| Formula | Symmetry | Theory | Volume per atom [Å³ per atom] |
|---|---|---|---|
| Li₃Y₄MgSn₄Bi₄ | P4̄m2 | r2SCAN+rVV10 | 25.3 |